Computed values

* GaS (gallium(II) sulfide), isolated sheet: HSE06@PBE electron affinity 3.44 eV